Simulation summary

Formula	Symmetry	Case	Functional	Remark	Result
tetragonal Ni1 Ru2 Y3(110) surface	P4/mmm	9.5 Å thick	DFT-PBEsol	-	density of states within about 0.2 eV of the Fermi level 0.868 states/eV per atom
rhombohedral Ir3 Ta1(0001) surface	R-3m	11.1 Å thick	DFT (r2SCAN)	-	density of states within about 0.2 eV of the Fermi level 0.656 states/eV per atom
TiRu3Al2	P-3m1	(11-20) surface, 8.5 Å film	AM05	-	density of states within about 0.2 eV of the Fermi level 0.734 states/eV per atom
hexagonal Al1 Ni5	P-62m	-	HISS	-	density of states within about 0.2 eV of the Fermi level 0.341 states/eV per atom; spin polarisation near the Fermi level -27.20 %; largest spin moment on one atom 0.839 μB
tetragonal Cu1 Hf1 Pd1	P4/mmm	-	DFT (LDA)	-	density of states within about 0.2 eV of the Fermi level 0.483 states/eV per atom
orthorhombic Au1 O3 Ra2	Immm	-	MGGAC	-	density of states within about 0.2 eV of the Fermi level 0.074 states/eV per atom
Ir5Co4	I4/mmm	(100) surface, 7.8 Å film	hybrid DFT (HSE06)	not the ground state	density of states within about 0.2 eV of the Fermi level 0.540 states/eV per atom; spin polarisation near the Fermi level 8.23 %; largest spin moment on one atom 2.332 μB
hexagonal Mo1 Sb2 Y6(10-10) surface	P-62m	21.0 Å thick	DFT-PBEsol	-	density of states within about 0.2 eV of the Fermi level 0.865 states/eV per atom